| compound | symmetry | case | theory | remark | result |
|---|---|---|---|---|---|
| non-crystalline In–Ga–Zn oxide with [In]:[Ga]:[Zn] = 2:3:1 | - | Ga atom (neighbours O at 1.80, 1.89 and 1.92 Å; H at 1.59 and 2.01 Å; nearest metal Ga at 2.91 Å; 1.59 Å from the defect) at an O vacancy holding two H (charge 0; as two H on metals; the missing O was bonded to 2 In and 1 Ga; nearest metals Ga at 1.8 Å, In at 2.1 Å, In at 2.5 Å, Ga at 3.0 Å and Zn at 3.0 Å) | HSE06 on r2SCAN geometries | such values missed their lab check; a learned potential made the glass | quadrupole coupling C_Q of ⁷¹Ga 17.1 MHz; field-gradient asymmetry η 0.75 |
| Mo(110) with no preadsorbed species | - | band of the bend of CH bonded to two C and two Mo (mixed with the skeletal bend at CH bonded to two C and two Mo; the 7th highest in wavenumber of 7 such; 3 modes per cell) at the reacting site after the step RuCp2 → Ru(C5H5)* + C5H5*, lateral cell size 1.1 nm² | rev-vdW-DF2 | not checked against measurements; the product may have lower forms | infrared intensity (per cell, field normal to the surface) 0.7 km/mol |
| B-Nb2O5 | C2/c | Co on Nb's site, with the pure elements as reservoirs | r2SCAN with HSE06 band edges | not checked against measurements | formation energy with Fermi level in mid gap 8.26 eV; most stable charge with Fermi level in mid gap -2 e |
| wurtzite AlN | P63mc | Ga on Al's site next to interstitial N, charge +1, spin 1, about Cs symmetry, nucleus: Ga with 4 N at 1.89 to 1.96 Å, part of the defect, 1.96 Å from the atom with the most spin | HSE06 | the isotropic part lacks core polarization | principal ⁶⁹Ga hyperfine value (smallest in size) 32.5 MHz; principal ⁶⁹Ga hyperfine value (middle in size) 33.0 MHz; principal ⁶⁹Ga hyperfine value (largest in size) 65.8 MHz |